First-principles data

According to DFT (LDA), monoclinic SrWO₄ (strontium tungsten oxide) (P2/c) has a cell volume per atom of 13.3 Å3/atom. According to N12, monoclinic PSbSnZn (Cc) has a frequency of the highest optical mode at Γ in the computed cell of 329.5 cm^-1 and a ZnSnP₂–ZnSnSb₂ mixing energy (I-42d endmembers as reference) of 28.92 meV per atom. At the DFT-HSE06 level, NbNiSi2 (P4/nmm) (remark: without LO-TO splitting) shows a highest phonon wavenumber at q = 0 (without LO–TO splitting) of 395 cm^-1. According to DFT-PBEsol, orthorhombic InAl₂As₃ (indium aluminum arsenide) (Pmn2₁) has a cell volume per atom of 24.5 Å3/atom. According to r2SCAN+rVV10, tetragonal AuCd₂GaO₄ (gold cadmium gallium oxide) (I-42m) has a formation energy from the elements of -1.12 eV atom⁻¹. According to M06-SX, trigonal BaV₂F₆ (barium vanadium fluoride) (P-31m) (remark: not the ground state) has a magnetic moment of 0.67 μ_B/atom. At the DFT-HSE06 level, zinc-blende AlP (F-43m) (-2.4% (111) biaxial strain, out-of-plane dimension fixed) shows a theoretical band gap of 2.16 eV. Measurements on unstrained AlP (zincblende, F-43m) find a band gap of 2.43 eV (300 K, indirect). At the DFT-PBEsol level, tetragonal intermetallic TiZnBi (I4/mmm) (under +1.8% shear between [110] and [001]) shows an electronic density of states near the Fermi level (within about 0.2 eV) of 0.650 states/eV per atom, an E_strain of 0.864 meV per atom and a σ_shear of 0.776 GPa. At the DFT (LDA) level, orthorhombic intermetallic AuPd (Pmmn) (remark: doubtful) shows a mean Fermi velocity ⟨v_F⟩ of 3.094 10⁵ m/s. According to DFT-HSE06, tetragonal intermetallic RuSn₂ (I4/mcm) (under biaxial strain of +1% in the (110) plane) has a lowest optical phonon frequency at Γ (imaginary shown as negative) of 88.79 cm^-1. At the DFT-PBEsol level, rhombohedral BaBiO₃ (under biaxial strain of +0.75% in the (11-20) plane) (remark: doubtful: the cells may differ in a second way, such as a distortion that only some of them made, so their differences needn't come from the stated change) shows a lowest optical phonon frequency at Γ (imaginary shown as negative) of 52.11 cm^-1. At the DFT-PBEsol level, tetragonal In₂S₂Se (I4₁md) shows a static relative permittivity of 8.1.